First-principles data

1. tantalum rhodium phosphide (Ta4Rh5P5) (I-4, tetragonal), pressurized to 4 GPa: DFT (PBEsol) average electron effective mass 0.51 m0